First-principles data

Ho3O4Cl in C2/m by r²SCAN+D4 -> volume 15.3 Å³/atom
cotunnite HfO2 in Pnma by r²SCAN, of the electrons alone, at long wavelengths -> refractive index 2.306, birefringence 0.029; vs observed: HfO2 (phase not stated): refractive index = 1.95 (infrared)
Nb2Pt3InSn2 in Imm2 by r2SCAN -> formation energy -0.46 eV/atom
PaNi in No. 63 by PBEsol -> phonon-limited resistivity at 300 K along the best direction 19.73 μΩ cm, ratio of the highest to the lowest resistivity by direction 1.52, phonon-limited resistivity at 77 K by Ziman's formula 4.87 μΩ cm, rise of the phonon-limited resistivity with temperature at 300 K 0.34 % per K, Drude lifetime of the electrons at 300 K 8.9 fs, plasma energy in PBEsol 4.87 eV